Calculated properties

C₂H₅ on Ir(111) with 7.8 preadsorbed Cl atoms per nm² (1.03 nm² cell) was studied in RPBE//rev-vdW-DF2 (remark: the same calculation in rev-vdW-DF2 missed its lab check on clean surfaces; the layer rearranges into a higher form than its reference, and a lower one may exist; the search may have missed a lower arrangement of the layer), where its formation energy referenced to gas-phase CH₄ and H₂ equals 2.77 eV and its adsorption energy penalty vs. the clean surface (positive = weaker binding) equals 1.19 eV. Mo(C₆H₆) on Mo(321) with 16.2 preadsorbed O atoms per nm² (1.11 nm² cell) was studied in optB88-vdW//rev-vdW-DF2 (remark: the same calculation in rev-vdW-DF2 missed its lab check on clean surfaces; an adsorbed state may be short-lived), where its formation energy w.r.t. Mo(s) + CH₄(g) + H₂(g) equals 4.73 eV. Within HISS, a vacancy on a W site near the interface of amorphous HfO₂ on monolayer WS₂ (3.1 Å into the monolayer WS2 from interface 2, at a site bonded to 6 S, Fermi level at the VBM of monolayer WS2, against bcc W) (remark: one site in one model; includes a wider rearrangement of the stack; not converged with the cell's size; a hybrid's energy for a metal is a doubtful reference; not checked against measurements) is found to have a formation energy, charge state +3 of 5.96 eV. a Si vacancy near the SiO₂/Si(111) interface (4.0 Å into the Si from interface 1, at a site bonded to 4 Si, Fermi level at the VBM of Si, against Si) was studied in r2SCAN (remark: one site in one model; not checked against measurements), where its formation energy, charge state 0 equals 3.91 eV. Al(C₂H₅)₂ adsorbed on Al/Cu-terminated θ-CuAl₂ (101) slab was studied in optB88-vdW//rev-vdW-DF2 (remark: the same calculation in rev-vdW-DF2 missed its lab check), where its formation energy w.r.t. Al(s) + CH₄(g) + H₂(g) equals 1.76 eV. Within r2SCAN+rVV10//rev-vdW-DF2, CCHCHCC adsorbed on Al/Cu-terminated η2-CuAl(001) (axes b < c < a) (remark: the same calculation in rev-vdW-DF2 missed its lab check) is found to have a formation energy referenced to gas-phase CH₄ and H₂ of 8.13 eV. Within HSE06, interstitial O in the HfSiO₄/Si(001) interface region (0.8 Å into the amorphous HfSiO4 from interface 2, the lower (001) face of Si against HfSiO4, bonded to 2 Hf at charge 0, bonded to 1 Hf + 1 Si at charge -2, Fermi level at the VBM of Si, against O2 molecules) (remark: one site in one model; includes a wider rearrangement of the stack; the defect moves or rebonds away from this site; not checked against measurements) is found to have a formation energy, charge state 0 of -2.57 eV. Within r2SCAN, a Ge vacancy near the interface of HfO₂/SiO₂ on Si₀.₇₅Ge₀.₂₅(001) pseudomorphically strained to Si (7.3 Å into the Si0.75Ge0.25 from interface 4, the lower (001) face of Si0.75Ge0.25 against SiO2, at a site bonded to 1 Ge + 3 Si, Fermi level at the VBM of Si0.75Ge0.25, against Ge) (remark: one site in one model; the defect moves or rebonds away from this site; not checked against measurements) is found to have a formation energy, charge state 0 of 3.24 eV.